Simulation summary

VMnFeCo (F-43m), (110) facet, thickness t = 4.0 Å by AM05 (remark: doubtful) => magnetic moment per atom 1.21 μB/atom